Calculated properties

Within DFT-r2SCAN, hcp Ru (11-22)[1-100] symmetric tilt grain boundary containing Ti (most stable site, one solute atom per 0.95 nm²) is found to have a distance between the titanium solute and its closest ruthenium neighbor of 2.64 Å, a Bader charge of solute Ti of 1.46 e, an on-site moment of the Ti solute by Hirshfeld population analysis of 0.00 μB and a Voronoi volume VV of solute Ti of 14.6 Å3.